cubic magnesium silicide (Mg2Si) [Fm-3m, cubic] | hybrid DFT (HSE06) | calculated max. energy gap near EF 0.597 eV | calculated E_LUMO − E_HOMO 0.597 eV [lab value: band gap 0.77 eV (cubic)]
rhombohedral In3Ga4P7 [R3m, rhombohedral], substitutional Si impurity at the P site (site 4 of 7), 14.3% Si | hybrid DFT (HSE06) | calculated max. energy gap near EF 0.344 eV | calculated E_LUMO − E_HOMO 0.000 eV
GeBiTe3 [P-31m], P substituting for Te, 1 in 18 | HSE06+D3(BJ) | calculated max. energy gap near EF 0.787 eV | calculated E_LUMO − E_HOMO 0.000 eV
YAlO3 [Pnma], Zn substituting for Al, 1 in 8 | r2SCAN+D3(BJ)-ATM | calculated max. energy gap near EF 5.901 eV | calculated E_LUMO − E_HOMO 0.091 eV
orthorhombic ScAuSnS2Se [Cmcm, orthorhombic], substitutional Ag impurity at the Au site, 1 in 6 | DFT (PBEsol) (remark: doubtful: the cells may differ in a second way, such as a distortion that only some of them made, so their differences needn't come from the stated change) | calculated max. energy gap near EF 0.382 eV | calculated E_LUMO − E_HOMO 0.382 eV
Ga7BAs4Sb4 [Amm2], S substituting for As (site 1 of 3), 1 in 8 | DFT (r2SCAN) | calculated max. energy gap near EF 0.231 eV | calculated E_LUMO − E_HOMO 0.000 eV
orthorhombic CdHgS2 [Pmc2_1, orthorhombic], substitutional Te impurity at the S site (site 2 of 2), 1 in 16 | DD-r2SCANH | calculated max. energy gap near EF 1.381 eV | calculated E_LUMO − E_HOMO 1.381 eV
monoclinic CdGa4O7 [C2/c, monoclinic], substitutional Si impurity at the Ga site (site 2 of 2), 1 in 8 | hybrid DFT (HSE06) | calculated max. energy gap near EF 3.569 eV | calculated E_LUMO − E_HOMO 0.000 eV